{"formula": "clean arsenic-terminated silicon (001) surface, 2×1", "case": "reaction Al (adatom) + As (top layer) → Al (top layer) + As (adatom) (incorporation of an adatom), 2.36 nm² slab cell", "xc": "r2SCAN+rVV10", "avg. Al-substrate bond distance (adatom) [Å]": 2.73, "average distance from the top-layer Al atom to its bonded host neighbors [Å]": 2.54}
{"formula": "SiHF3 adsorbed on Si-terminated PtSi(011) (axes b < a < c)", "xc": "rev-vdW-DF2", "remark": "this method missed its lab check", "adsorbate binding energy (negative = attractive) [eV]": -0.22, "ΔEf (vs. HF(g), SiH4(g), H2(g)) [eV]": -4.13}
{"formula": "CH3Br/Mo(111) adsorption system", "xc": "rev-vdW-DF2", "ΔZPE of adsorption [eV]": -0.01, "net charge of the adsorbed species by Bader analysis [e]": -0.17, "adsorption-induced work function change at a coverage of one adsorbate per 1.2 nm² [eV]": -0.58, "ω_max of the adsorbate (harmonic) [1/cm]": 3116}
{"formula": "NH3(a) + I(a) → NH2(a) + HI(a) on CsCl-type RuSi(110) (Ru/Si-terminated)", "xc": "harmonic transition-state theory on rev-vdW-DF2", "remark": "this method missed its lab check on barriers", "log10 of the forward reaction rate per site in s⁻¹ at unit coverages and 200 °C": -6.4, "log10 of the forward reaction rate per site in s⁻¹ at unit coverages and 300 °C": -3.2, "log10 of the forward reaction rate per site in s⁻¹ at unit coverages and 400 °C": -1.0, "log10 kb (s⁻¹ per site, unit coverages) at 300 °C": 11.3}
{"formula": "CO2(ads) → CO(ads) + O(ads) on Si-terminated NbSi2(10-12)", "xc": "harmonic transition-state theory on rev-vdW-DF2", "remark": "this method missed its lab check on barriers", "log10 γ at 300 °C, γ = reaction probability per gas-surface collision": -0.2}
{"formula": "antipolar orthorhombic (Pbca) Hf0.5Zr0.5O2 with La on 12.5% of the cation sites and Ta on 12.5% of the cation sites", "case": "stress-free, one quasi-random Hf12Zr12La4Ta4O64 cell", "xc": "DFT (PBEsol)", "remark": "not checked against measurements", "shortest edge length of the pseudo-cubic unit cell [Å]": 5.074, "second-longest pseudocubic lattice parameter [Å]": 5.125, "longest pseudocubic axis [Å]": 5.268}
{"formula": "diamond cubic Si", "sg": "Fd-3m", "case": "Ir on Si's site", "xc": "DFT (r2SCAN)", "remark": "may be far off, from a poor partition", "Bader charge of the Ir atom in charge state +1 [e]": -1.93, "Bader charge of the Ir atom in charge state 0 [e]": -2.10, "Bader charge of the Ir atom in charge state -1 [e]": -2.24}
{"formula": "SiCl3I adsorbed on Si-terminated IrSi(011) (axes b < a < c)", "xc": "r2SCAN+rVV10//rev-vdW-DF2", "remark": "the same calculation in rev-vdW-DF2 missed its lab check on binding energies", "harmonic ΔG_ads at 200 °C, 10 Pa [eV]": 0.58, "harmonic ΔG_ads at 300 °C, 10 Pa [eV]": 0.83, "harmonic ΔG_ads at 400 °C, 10 Pa [eV]": 1.08}
{"formula": "La4RuCd", "sg": "#216", "case": "r2SCAN-optimized geometry", "xc": "PBEsol + Boltzmann transport with a constant mean free path", "remark": "not checked against measurements", "[ρ(B) − ρ(0)]/ρ(0) (orbital, B ⊥ J, mean of three axes, Bλ = 100 T nm) [%]": 6.4, "[ρ(B) − ρ(0)]/ρ(0) (orbital, B ⊥ J, mean of three axes, Bλ = 1000 T nm) [%]": 140, "longitudinal Lorentz-force magnetoresistance Δρ/ρ0 (three-axis mean, B × mean free path = 100 T nm) [%]": 3.4, "longitudinal Lorentz-force magnetoresistance Δρ/ρ0 (three-axis mean, B × mean free path = 1000 T nm) [%]": 37}
{"formula": "gaseous RuClBr2⁻", "case": "quintet, anion of: dibromochlororuthenium", "xc": "ωB97X-D3(BJ)", "distance between the ruthenium and chlorine atoms [Å]": 2.333, "distance from central Ru to ligand Br [Å]": 2.471, "∠Br–Ru–Br [deg]": 119, "smallest bromine–ruthenium–chlorine angle [deg]": 120, "largest bromine–ruthenium–chlorine bond angle [deg]": 121}
{"formula": "the gas-phase dissociative ionization e⁻ + GaEtCl2 → GaEtCl + Cl⁺ + 2 e⁻", "xc": "r2SCAN-D4//ωB97X-D3(BJ)", "remark": "not checked against measurements", "0 K thermochemical threshold energy [eV]": 17.34}
{"formula": "intermediate in the insertion reaction SiH2(CH3)2 + SiH2 → CH3SiH(CH3)SiH3 in the gas phase", "case": "singlet spin state, old bonds retained alongside the new", "xc": "ωB97X-D3(BJ)", "S − S(separated reactants) at 298 K and 1 bar [J/(mol K)]": -146.1, "length of the shorter additional bond between the reactants (Si-H) [Å]": 2.03, "Mayer BO (Si-H, shorter additional reactant–reactant bond)": 0.20, "Si–H bond length for the longer additional bond between the two reactants [Å]": 2.04, "bond order (Mayer) of the longer extra silicon–hydrogen bond joining the two reactants": 0.20, "total Hirshfeld charge of the reactant 1 fragment [e]": 0.04}
{"formula": "O vacancy near the interface of the (001) face of monoclinic HfO2 on amorphous SiO2", "case": "6.0 Å into the amorphous SiO2 from interface 1, total charge 0, reaction: Si-Si + H2 → Si-H + H-Si", "xc": "hybrid DFT (HSE06)", "remark": "one path at one site in one model; an end point may not be fully relaxed; the path dips below its start; the reactants have a lower arrangement; not checked against measurements", "forward activation energy [eV]": 2.49, "reaction energy, ΔE [eV]": -0.02}
{"formula": "the gas-phase ligand exchange RhCp(CO)2 + AlCl3 → RhCl(CO)2 + AlCpCl2", "xc": "CCSD(T)//ωB97X-D3(BJ)", "remark": "not checked against measurements", "reaction enthalpy ΔHr (298 K) [kJ/mol]": 178.1}
{"formula": "gaseous WCl4", "case": "partial pressure 10 Pa in 100 Pa of N2", "xc": "unimolecular rate theory on PBE0-D3(BJ)", "remark": "the same calculation in ωB97M-V missed its lab check on main-group rates", "log10(k_max / s⁻¹) for total one-step unimolecular decomposition at 100 °C, with k_max an upper bound": -34.6, "log10(k_max / s⁻¹) for total one-step unimolecular decomposition at 200 °C, with k_max an upper bound": -23.9, "log10(k_max / s⁻¹) for total one-step unimolecular decomposition at 300 °C, with k_max an upper bound": -17.1, "log10(k_max / s⁻¹) for total one-step unimolecular decomposition at 400 °C, with k_max an upper bound": -12.5}
{"formula": "rupture of the Si–N linkage of Si(OH)3-N(SiH3)2, a molecular model of silicon nitride, by F⁻ together with NH4⁺ in aqueous medium", "case": "with 3 extra water molecules treated explicitly, 1 mol L⁻¹ preassembled etchant, via an associative pathway", "xc": "r2SCAN-D4/SMD//B3LYP-D4", "remark": "this method missed its lab check", "complexation free energy at 25 °C (reactant complex minus separated reactants) [kJ/mol]": 8.7, "G(TS1) − G(separated reactants) for Si–F formation at 25 °C [kJ/mol]": 36.2, "G_rel of the 1st intermediate (adduct, T = 25 °C, referenced to separated reactants) [kJ/mol]": 20.1, "ΔG‡(TS2, H transfer) measured from the separated reactants at 25 °C [kJ/mol]": 48.8, "ΔG of the second intermediate vs. separated reactants (adduct, 25 °C) [kJ/mol]": 38.7, "ΔG(TS3, Si–N cleavage + H transfer) vs. separated reactants at 25 °C [kJ/mol]": 41.6}